Simulation summary

Sr2ScRuO6 [C2/m] was studied in r2SCAN+rVV10, where its formation energy equals -2.85 eV/atom. Within r2SCAN+U, PbMg7Ni16O32 [C2] is found to have a formation energy of -1.49 eV/atom. Within r2SCAN+U, Mn16TiSi15O48 [P1] is found to have a formation energy of -2.71 eV/atom. Within r2SCANh, Sr16LuRh7Ta8O48 [I4/m] is found to have a formation energy of -2.86 eV/atom.